First-principles data

Within PBEsol on r2SCAN+rVV10 geometries, a freestanding ZrO2 membrane with (101) faces and 8 cation layers, derived from the polar oIII polymorph (Pca2_1) (P along c, 1 × (2 N for 3 O) on each face per 37 Å² cell, face signs from the as-cut P direction) (remark: not checked against measurements; the film left that phase as it relaxed, and what it became depends on the search; the bare film is only metastable) is found to have an energy change from the bare film (per 3 O replaced by 2 N, taking up NH3 and giving off H2O, negative if favorable) of 3.552 eV.